DFT results

vdW-DF2 predicts that ordered Ba0.5Ca0.5SnO3 [Fm-3m, No. 225] (remark: doubtful: the cell and its end members may not have kept one structure) has an enthalpy of mixing ΔH_mix from the Pm-3m end members BaSnO3 and CaSnO3 of 13.57 meV/atom.